Calculated properties

With r2SCAN meta-GGA, we obtain for an O atom (bonded to 1 In, 1 Ga and 1 Zn; 3.33 Å from the defect) at an O vacancy holding two H (charge 0; as two H on metals; the missing O was bonded to 1 In, 1 Ga and 1 Zn; nearest metals Zn at 2.6 Å, In at 2.6 Å, Ga at 2.7 Å, Zn at 2.9 Å and Zn at 3.2 Å) in a-InGaZnO₄ at a low density of 5.53 g/cm³ (remark: such values missed their lab check; a learned potential made the glass) a C_Q(¹⁷O) of 5.46 MHz and an asymmetry parameter η of the electric field gradient tensor of 0.31.